{"formula": "tetragonal CsNaTe", "sg": "P4/nmm", "case": "(100) surface plane, 5.2 Å thick film", "xc": "HISS", "computed E_g^dir [eV]": 2.546}
{"formula": "TiTaAlC", "sg": "P-6m2", "case": "neutral Ne interstitial, 32-atom cell, from the pure elements", "xc": "r2SCAN", "energy of formation [eV]": 5.4}
{"formula": "monoclinic Ca2CrNbO6", "sg": "P21/c", "case": "(010) surface plane, 11.0 Å thick film", "xc": "HSE12", "remark": "not the ground state", "CBM depth below vacuum [eV]": 2.6}
{"formula": "monoclinic Ga2Al3O8", "sg": "C2/m", "case": "(100) surface plane, 9.0 Å thick film", "xc": "OFR2", "density of states N(E) averaged over approximately E_F ± 0.2 eV [states/eV per atom]": 0.612}
{"formula": "monoclinic ordered W0.5Mo0.5S1.5Se0.5", "sg": "Pm", "xc": "r2SCAN+rVV10", "computed band gap [eV]": 1.0}
{"formula": "tetragonal YBiSe", "sg": "P4/nmm", "xc": "LAK", "remark": "doubtful: the k-mesh, or the interpolation on it, may be too coarse", "density of states N(E) averaged over approximately E_F ± 0.4 eV [states/eV per atom]": 0.083}
{"formula": "HfRu2In", "sg": "P4/mmm", "case": "neutral In-on-Hf antisite, 32-atom cell, from the pure elements", "xc": "AM05", "remark": "doubtful: it includes the strain energy of another functional's geometry", "energy of formation [eV]": 1.8}
{"formula": "tetragonal Y4Au3Zn", "sg": "P4/mmm", "case": "(110) surface plane, 7.5 Å thick film", "xc": "PET-OMat-S (machine-learned potential)", "γ_surf [J m⁻²]": 0.9}